Simulation summary

LuCu₆O₈ [I4/mmm], N atom occupying an O lattice site, 1/16 substitution
functional: hybrid DFT (HSE06)
density of states within about 0.4 eV of the Fermi level: 0.314 states/eV per atom